Simulation summary

BPO$_4$ (space group P1); r2SCAN meta-GGA; net spin moment 0.00 μB/atom